We ran r²SCAN+rVV10 on a single In adatom on the W(110) surface and found that its distance to the nearest W atom (at its lowest site) is 2.79 Å, its height above the clean surface's outermost atom (at its lowest site) is 2.25 Å, its Bader charge (at its lowest site) is 0.11 e and its magnitude of its Hirshfeld spin moment (at its lowest site) is 0.00 μB.